Simulation summary

Q: What does HSE06 on r2SCAN geometries give for an H atom (neighbours Ga at 1.61 Å (which has 3 O), Ga at 2.00 Å (5 O); nearest O at 2.53 and 2.54 Å) at an O vacancy holding one H (charge 0; as H on metal; the missing O was bonded to 3 Ga; nearest metals Ga at 1.8 Å, In at 2.0 Å, Ga at 2.7 Å, Ga at 3.3 Å and Ga at 3.4 Å) in a-In-Ga-O (cation ratio In:Ga = 1:1) (remark: a learned potential made the glass; this form is never the stable one in HSE06)?
A: The s-like net spin within the atom's PAW radius is 0.008 electrons.

Q: What does ωB97M-V without VV10//ωB97X-D3(BJ) give for gaseous Ge(allyl)Cl3 (name: (allyl)trichlorogermane)?
A: The permanent dipole moment is 2.64 D.

Task: estimate the B3LYP-D4/C-PCM result for the wet-etch step in which aqueous F⁻ breaks the Ge-Si bond of the SiGe cluster model GeH3-SiH3 (3 further explicit waters, etchant at 1 mol/L, direct path with no adduct) (remark: this method missed its lab check; ωB97M-V's barriers for Ge and SiGe are far above those from measured etch rates).
Answer: Gibbs free energy increase at 25 °C between the two points that define the ωB97M-V barrier 174.0 kJ mol⁻¹

Task: estimate the r2SCAN-D4//ωB97X-D3(BJ) result for Cl atom elimination from ScCl2Br upon gas-phase electron capture to leave the ScClBr⁻ anion (remark: not checked against measurements).
Answer: thermochemical onset at 0 K 3.77 eV

Q: What does LAK give for α-ThSi2-type strontium disilicide (r2SCAN structure)?
A: The Sharvin conductance per unit area through the (001) plane is 0.212 ×10¹⁵ S/m², the Sharvin conductance per unit area through the (100) plane is 0.312 ×10¹⁵ S/m², the Sharvin conductance per unit area through the (110) plane is 0.349 ×10¹⁵ S/m², the Sharvin conductance per unit area through the (101) plane is 0.306 ×10¹⁵ S/m² and the Sharvin conductance per unit area through the (111) plane is 0.345 ×10¹⁵ S/m².

Task: estimate the LAK on r2SCAN geometries result for an O atom (neighbours Ga at 1.90 Å (which has 4 O), Ga at 1.93 Å (5 O), Ga at 1.94 Å (5 O), Ga at 2.31 Å (4 O); 2.61 Å from the defect) at interstitial H (charge -1; as H on metal; nearest metals Ga at 1.6 Å, Zn at 1.7 Å, Ga at 2.5 Å, Ga at 3.0 Å and In at 3.0 Å) in amorphous oxide with a metal composition of In:Ga:Zn = 2:3:1 (remark: such values missed their lab check; a learned potential made the glass; usually not the lowest form at this charge; includes a lasting rearrangement of the glass).
Answer: C_Q (e²qQ/h) of ¹⁷O 3.67 MHz and electric-field-gradient (EFG) asymmetry η 0.53

Task: estimate the r²SCAN result for an O atom (neighbours Zn at 1.93 Å (which has 4 O), In at 2.13 Å (5 O), In at 2.22 Å (6 O), In at 2.61 Å (5 O); 2.62 Å from the defect) at an O vacancy (charge +1; the missing O was bonded to 2 In and 2 Zn; nearest metals Zn at 1.8 Å, Zn at 1.9 Å, In at 2.0 Å, In at 2.4 Å and Ga at 3.7 Å) in amorphous oxide with a metal composition of In:Ga:Zn = 2:1:1 (remark: a learned potential made the glass; it may ionize in a larger cell; this form is never the stable one in HSE06).
Answer: s-like net spin within the atom's PAW radius 0.010 electrons and p-projected spin density integrated over the atomic PAW sphere 0.058 electrons

Task: estimate the rev-vdW-DF2 on r2SCAN+rVV10 geometries result for the reaction Y-O + HF → Y-F + H-O of one molecule with one Y-O bond in amorphous Y2Si2O7 (at one 2.44 Å bond picked as typical, with the attacked Y bonded to 7 O, and the leaving O to 1 Si and 2 Y at angles of 102° and 136° to the bond) (remark: the same calculation in r2SCAN+rVV10 missed its lab check on reaction energies; a learned potential made the glass; other bonds change too; the search is unsure in glasses with a metal; the molecule falls apart with no barrier).
Answer: ΔrE relative to the infinitely separated molecule and glass, negative if exoergic -0.39 eV

Q: What does RPBE//rev-vdW-DF2 give for SiHOCH(CH2N(CH3)2)(CH3) on the NiSi(111) surface terminated by both Ni and Si (remark: the same calculation in rev-vdW-DF2 missed its lab check; the surface itself rearranges)?
A: The formation energy with respect to gaseous CH4, NH3, H2O, SiH4 and H2 is 5.37 eV.

Task: estimate the rev-vdW-DF2 result for the (111) surface of RhSi (Pnma) (outer planes as cut: Rh/Si/Rh/Si at depths of 0.0/0.8/1.0/1.1 Å, axes: 5.6 × 3.1 × 6.4 Å) (remark: not checked against measurements).
Answer: work function φ 4.78 eV

Q: What does r2SCAN+rVV10//rev-vdW-DF2 give for tmeda adsorbed on Co/Si-terminated CoSi(100) (tmeda: tetramethylethylenediamine) (remark: the same calculation in rev-vdW-DF2 missed its lab check; the slab's lower magnetic state isn't used)?
A: The binding energy to the surface (negative if bound) is -2.29 eV and the formation energy (gas-phase references: CH4, NH3, H2) is 4.19 eV.

Task: estimate the optB88-vdW//rev-vdW-DF2 result for the reaction Ru(chd)(CO)3* → Ru(chd)(CO)2* + CO* on Al-terminated RuAl(100) (chd: 1,3-cyclohexadiene) (remark: the same calculation in rev-vdW-DF2 missed its lab check; an adsorbed state has a lower form, perhaps behind a barrier; DFT didn't follow the whole path).
Answer: intrinsic activation energy of the surface step, from the adsorbed reactant 0.36 eV

Task: estimate the HSE06 result for Nb on Hf's site in monoclinic HfO2 (P21/c) (net spin 0 μB at charge +1 and 1 μB at charge 0) (remark: the host also self-traps holes; such barriers missed their lab check, and real ones can be far lower).
Answer: classical barrier for hole capture at charge state 0 (configuration-coordinate diagram) 2.43 eV and Eb (Marcus), hole capture, q = 0 2.18 eV

Q: What does ωB97M-V//ωB97X-D3(BJ) give for gas-phase bond cleavage of the SI cation yielding S + I⁺ (remark: not checked against measurements)?
A: The reaction energy for dissociation at 0 K is 3.42 eV.

Q: What does GGA-PBEsol give for monolayer GeSe in the SnS structure (in a form with the polar displacement along the diagonal, on its own relaxed lattice) (remark: not checked against measurements)?
A: The ΔE vs. the polar structure is 6.48 meV per 4-atom cell.

Q: What does r²SCAN give for a (10-11) slab of alumina (R-3c, no. 167) (corundum-type structure, 15.7 Å slab, relaxed in the 1×1 cell, cut between atomic planes 0.44 Å apart, with O outermost on both sides, for the outermost O atom)?
A: The outward relaxation relative to the bulk-terminated position is 0.13 Å, the displacement parallel to the surface from the ideal bulk site is 0.32 Å, the partial charge from Bader analysis is -1.61 e and the d_min(O-Al) is 1.705 Å.